crystal, space group, case, theory, remark, result
CuGePS, R3m, "(11-20) surface, 7.5 Å film", SOGGA, -, computed direct band gap 0.742 eV
GaAu4La2Ge3, "P-4m2, no. 115", "copper on the gallium site (Cu_Ga), 1 in every 4 substituted", hybrid DFT (HSE06), -, ΔE_sub 0.59 eV
Hf4C2AsS, "P-6m2, no. 187", "antimony on the arsenic site (Sb_As), 1 in every 4 substituted", hybrid DFT (HSE06), -, density of electronic states g(E) within roughly 0.4 eV on either side of the Fermi level 0.255 states/eV per atom
Au2Ni, "C2/m, no. 12", "(001) face, slab thickness = 20.1 Å", DFT (LDA), doubtful: it includes the strain energy of another functional's geometry, surface energy per unit area 1.83 J m⁻²